Compound  Space group  System  Functional  Remark  Result
hydrogen interstitial (H_i) in amorphous In-Si oxide with In:Si = 5:1  -  mean over samples  HISS  a learned potential made the glass; not checked against measurements; some of its traps are shallow in r2SCAN, and may ionise in a larger cell  energy separation E_C − E_T for the +1/-1 transition between the lowest-energy sites of the two charge states -0.29 eV
OH-terminated α-cristobalite SiO₂(101) with 4.9 OH nm⁻² as single silanols  -  reaction Mg-O-H* + ZrCl4 → Mg-O-ZrCl3* + HCl (next cycle's ligand exchange; following O-H* + MgCp2 → O-Mg(C5H5)* + CpH and then O-Mg(C5H5)* + H2O → O-Mg(OH)* + CpH; the grafted Mg is bonded to two O and one OH of the surface), in-plane supercell area of 1.63 nm²  RPBE//r²SCAN+rVV10  not checked against measurements; the reference surface relaxed to a lower form; the starting fragment isn't quite the equation's; the surface rearranged as it relaxed  reaction energy after byproduct desorption, relative to the separated reactants 0.54 eV
CuAu-I ordered As₂GaIn  P-4m2, tetragonal  V_In–Si_In complex, chemically ordered alloy, most stable configuration at every charge state  DD-r²SCAN  the spin is unsure; not checked against measurements  P_min (q = 0), lowest principal value of the elastic dipole tensor P_ij (P > 0 for expansion) -18.9 eV; second-largest principal component of the elastic dipole tensor for charge state 0 (positive if the defect expands the lattice) -14.8 eV; maximum eigenvalue of the elastic dipole tensor P_ij for q = 0 (positive = expansive) -10.5 eV
aluminum-doped Hf₀.₂₅Zr₀.₇₅O₂, monoclinic P21/c polymorph, 6.25% cation-site substitution, 1.56% of O sites vacant as compensation  -  unstressed, disorder represented by a single Zr₂₃Hf₇Al₂O₆₃ quasirandom cell  LDA  not checked against measurements  shortest axis of the pseudocubic unit cell 5.074 angstrom; intermediate edge length of the pseudocubic cell 5.130 angstrom; pseudocubic long-axis length 5.235 angstrom
F-43m ZnTe containing 5.6×10²⁰ cm⁻³ of P_Te defects (3.12% of Te sites)  -  periodically repeated neutral impurity, at the pure host's r2SCAN+rVV10 lattice constants, SOC not included  r2SCAN  not checked against measurements  number of free holes per dopant atom 1
CrF3(01-12) at its fivefold site  -  reaction CrCl2* + F* + HCl(g) → CrCl3* + HF(g) at a top Cr atom (originally bonded to 5 F), 1.27 nm² cell  HSE06-D3(BJ)//r²SCAN+rVV10  not checked against measurements; a state may be metastable  reaction energy for uptake of the ligand 1.25 eV
Ru(Me-amd)2(CO)2 adsorbed on Al-terminated RuAl(100) precovered with 14.9 Al per nm²  -  1.61 nm² cell, Me-amd: N,N'-dimethylacetamidinate  rev-vdW-DF2  the surface itself rearranges; the layer is metastable  d_C–C of the adsorbed species 1.49 angstrom; longest Ru-C bond length in the adsorbate 2.17 angstrom; longest C-O bond length in the adsorbate 1.53 angstrom
Ga on Al's site near the interface of Al2O3 on Al0.25Ga0.75N(0001)  -  4.8 Å into the amorphous Al2O3 from interface 1, the Ga face, (0001), of Al0.25Ga0.75N against Al2O3, at a site bonded to 4 O  HSE06  one site in one model; one charge is only metastable; the glass itself may hold the carrier; this method missed its lab check  E(0/-1) − E_V, with E_V of Al₀.₂₅Ga₀.₇₅N 4.19 eV; thermodynamic transition level (0/-1), energy below the conduction band edge of Al₀.₂₅Ga₀.₇₅N -0.47 eV; ε(0/-1) − E_VBM, a-Al₂O₃ 4.79 eV; depth of the (0/-1) defect level below the conduction band edge of amorphous Al₂O₃ 0.64 eV; E(0/-2) − E_V, with E_V of Al₀.₂₅Ga₀.₇₅N 3.79 eV; thermodynamic transition level (0/-2), energy below the conduction band edge of Al₀.₂₅Ga₀.₇₅N -0.08 eV
2H-WS2  P63/mmc  vacancy of S, net spin 0 μB at charge 0 and 1 μB at charge -1  r2SCAN  such values missed their lab check  energy released on relaxing charge state 0 from the equilibrium geometry of charge state -1 to its own 0.09 eV; dimensionless Huang–Rhys coupling constant S for the defect relaxing in charge state 0 from its charge -1 geometry 5.8; ħω_eff, charge state q = 0, along the 0/-1 configuration coordinate 16 meV; energy released on relaxing charge state -1 from the equilibrium geometry of charge state 0 to its own 0.09 eV; dimensionless Huang–Rhys coupling constant S for the defect relaxing in charge state -1 from its charge 0 geometry 5.8; ħω_eff, charge state q = -1, along the 0/-1 configuration coordinate 16 meV
CHCHCHCHC* → CHCHCHC* + CH* on HfSi(210) (Si-term., b < c < a)  -  -  harmonic transition-state theory on optB88-vdW//rev-vdW-DF2  the same calculation in rev-vdW-DF2 missed its lab check on barriers; the barrier may be too low, as DFT didn't follow the whole path  log10 k_fwd (s⁻¹) at 200 °C 1.8; log10 k_fwd (s⁻¹) at 300 °C 3.8; log10 k_fwd (s⁻¹) at 400 °C 5.2; log10(k_rev/s⁻¹) at 300 °C, per site at unit coverages 3.8
Lu-substituted wurtzite GaN (33.3% cation-site substitution)  -  (0001) film, biaxial strain ε = +2%, one Ga₃₂Lu₁₆N₄₈ quasirandom cell, no domain walls  PBEsol  the same calculation in r2SCAN+rVV10 missed its lab check  d33,f (clamped film, out-of-plane) 12.58 pm/V
fourth intermediate in the aqueous cleavage of the Si-N bond of Si(NH2)3-N(CH3)SiH3 (a cluster model of SiCN) by water  -  3 further explicit waters, in pure water, associative path; at this point: adduct  B3LYP-D4/C-PCM  -  internuclear distance of the scissile Si–N bond to the leaving group 1.994 angstrom
gallium(III) arsenide  -  Sn_Ga–As_Ga complex, charge 0, spin 1/2, about Cs symmetry, nucleus: As with 3 Ga at 2.44 to 2.45 Å and 1 As at 2.51 Å, 2.51 Å from the atom with the most spin  HSE06  -  ⁷⁵As nuclear quadrupole coupling constant 50.7 MHz; η 0.25; spin-up minus spin-down electron count in the atom's Voronoi cell 0.106 electrons; s-projected spin magnetization within the atom's PAW sphere 0.005 electrons; PAW-sphere p spin population of the atom 0.048 electrons; d-orbital spin population in the atom's PAW sphere 0.001 electrons
hydroxylated monoclinic ZrO2(-111), with 4.5 bridging OH per nm²  -  N atom (bonded to 2 C and Si, and to Zr of the surface; one of 2 alike) of intact adsorbed SiH(NMe2)3, coverage 0.75 per nm²  r²SCAN ΔSCF on r²SCAN+rVV10 geometries  not checked against measurements; a bond of the surface opens  N 1s core-level shift (CLS) referenced to N with 2 C and one Si as bonded neighbors in the free tris(dimethylamino)silane (3DMAS) molecule 0.16 eV; initial-state shift ΔE_init(N 1s) relative to N bonded to 2 C and Si in a free SiH(NMe2)3 molecule 1.50 eV; screening part of the nitrogen 1s chemical shift, ref. N bound to 2 C and Si in gaseous 3DMAS -1.34 eV
HfO2  Pca21  Si on Hf's site next to Si on Hf's site, charge +1, spin 1/2, about C1 symmetry, nucleus: Hf with 7 O at 2.09 to 2.26 Å, 3.71 Å from the atom with the most spin  r²SCAN on HSE06 geometries  a lower, rearranged state exists; the electron may be partly the host's own  spin-up minus spin-down electron count in the atom's Voronoi cell 0.000 electrons
decomposition of SiH₃Cl* to SiH₂Cl* + H* over silicon-terminated tetragonal MoSi₂(112) with preadsorbed iodine (5.6 atoms/nm²)  -  in-plane cell area 1.24 nm²  harmonic transition-state theory on RPBE//rev-vdW-DF2  the surface itself rearranges; the layer rearranges into a higher form than its reference, and a lower one may exist; an adsorbed state may be short-lived; the search may have missed a lower arrangement of the layer  log10(k_rev/s⁻¹) at 300 °C, per site at unit coverages 4.0
aluminum nitride  -  C_Al defect, total magnetization (μB): 1 for q = +2, 0 for q = +1  HISS  -  configuration-coordinate difference ΔQ between the q = +2 and q = +1 equilibrium geometries 3.87 amu^½ Å; largest shift in atomic position between the relaxed +2 and +1 charge states 0.65 angstrom
Pd at the coincidence-site interface formed by Cu(111) and wurtzite-type AlN(0001) with Al termination  -  solute coverage 1 atom per 0.72 nm², 13:9 coincidence cell, 13.9° rotation, AlN strained -2.2% and -2.2%  r2SCAN  this method missed its lab check; an idealized interface, with no sites tried inside the AlN; the conductor would break within itself first  Δ(2γ_int) per solute atom in the Rice-Wang model, solute on the Cu fracture surface (negative = embrittling) 0.21 eV; change in ideal work of separation per area, solute remaining on the Cu surface 0.05 J m-2
gaseous TaCl3I2  -  -  ωB97X-D3(BJ)  -  total dipole moment 0.59 D
polar o-phase (Pca21) Hf₀.₅Zr₀.₅O₂ (011) film with 6 layers of metal ions and vacuum on both sides  -  spontaneous polarization along c, Hf and Zr on alternating atomic planes, 1 × 2 lateral cell, positive face gains and negative face loses 1 O²⁻ per 75 Å²  r²SCAN on r²SCAN+rVV10 geometries  not checked against measurements; the bare film is only metastable  (E − E_bare)/N for N charge pairs placed on the film's surfaces -2.166 eV
bond scission of adsorbed CH₃CH₂OH that gives CH₃CHOH* and H* on platinum (111)  -  -  RPBE//rev-vdW-DF2  -  transition-state level on the energy profile, with the gas-phase reactant as zero 0.75 eV
hydroxylated α-Al2O3(0001), with 15.3 bridging OH per nm²  -  band of the symmetric Mo-F stretch of F bonded to Mo (one mode per cell) at the reacting site after the step O-MoF5* + H2O → O-MoF4(OH)* + HF (earlier: MoF6 binds at O-H and loses F as HF), 1.4 nm² cell  rev-vdW-DF2  not checked against measurements; the product may have lower forms; less sure, as it couples to atoms that were held  IR intensity per cell from the dynamic dipole normal to the surface 52 km/mol
single Ir adatom on clean ZrN(100)  -  -  RPBE  the same calculation in r2SCAN+rVV10 missed its lab check on metal adatoms; the program warned about an electronic state  adatom adsorption energy, E_ads = E(slab+atom) − E(slab) − E(atom) -4.830 eV
cubic AlAs₈Ga₇  F-43m, cubic  Moᵢ defect, ordered alloy  r²SCAN with HSE06 band edges  a lower state may be missing; unreliable, as a larger cell changes the relaxation energy greatly  Franck–Condon relaxation energy on hole trapping by the 0 charge state 0.14 eV; average phonon energy for hole capture in charge state 0 22 meV